antifluorite Mg2Ge by HSE06 hybrid DFT (remark: without LO-TO splitting) → highest zone-center phonon 259 cm-1
CsNaPb2Te3 in R3m, #160 by r2SCAN meta-GGA (remark: without LO-TO splitting) → highest zone-center phonon 234 cm-1
MgIn2Se4 in Imma, #74 by r²SCAN+rVV10 (remark: without LO-TO splitting) → highest zone-center phonon 298 cm-1
Mg(ClO2)2 in P-1, #2 by r²SCAN+rVV10 (remark: without LO-TO splitting) → highest zone-center phonon 885 cm-1
LiSbF6 in R-3 by r2SCAN meta-GGA (remark: without LO-TO splitting) → highest zone-center phonon 643 cm-1
thortveitite-type Ca2As2O7 in C2/m, #12 by r2SCAN meta-GGA (remark: without LO-TO splitting) → highest zone-center phonon 933 cm-1
BaPdS2 in Cmcm, #63 by r2SCAN meta-GGA (remark: without LO-TO splitting) → highest zone-center phonon 337 cm-1
AcBiNb2O8 in C2, #5 by r2SCAN meta-GGA (remark: without LO-TO splitting) → highest zone-center phonon 766 cm-1
RbBe2F5 in P321, #150 by r2SCAN meta-GGA (remark: without LO-TO splitting) → highest zone-center phonon 968 cm-1
La2Be2O5 in C2/c, #15 by r2SCAN meta-GGA (remark: without LO-TO splitting) → highest zone-center phonon 831 cm-1
K2TeS2 in Imm2, #44 by r²SCAN+rVV10 (remark: without LO-TO splitting) → highest zone-center phonon 289 cm-1
Ba5Nb4O15 in P-3m1, #164 by r2SCAN meta-GGA (remark: without LO-TO splitting) → highest zone-center phonon 849 cm-1
Na2Si2O5 in Ccc2, #37 by r²SCAN+rVV10 (remark: without LO-TO splitting) → highest zone-center phonon 1174 cm-1
Ac2Zr3O9 in P-3c1, #165 by r2SCAN meta-GGA (remark: without LO-TO splitting) → highest zone-center phonon 836 cm-1
Cs2AgCl in P4/mmm, #123 by r2SCAN meta-GGA (remark: without LO-TO splitting) → highest zone-center phonon 104 cm-1
SrAcAlO4 in I4mm, #107 by r2SCAN meta-GGA (remark: without LO-TO splitting) → highest zone-center phonon 614 cm-1